{"compound": "intermetallic Ti2CrMn2Fe", "space_group": "C2/m, monoclinic", "method": "MACE-MPA-0 (machine-learned potential)", "lowest optical phonon at the zone centre (negative if imaginary) [cm⁻¹]": 120.6}